Crystal & Space group & System & Theory & (+1/0) thermodynamic transition level above the valence band edge [eV] & (+1/0) thermodynamic transition level below the conduction band edge [eV] & (0/-1) thermodynamic transition level above the valence band edge [eV] & (0/-1) thermodynamic transition level below the conduction band edge [eV] \\
\hline
Mg$_2$(BO$_3$)F & Pnma, orthorhombic & Si incorporated on the B sublattice (Si$_{B}$) & r2SCAN with HSE06 band edges & 3.53 & 3.01 & 4.04 & 2.50 \\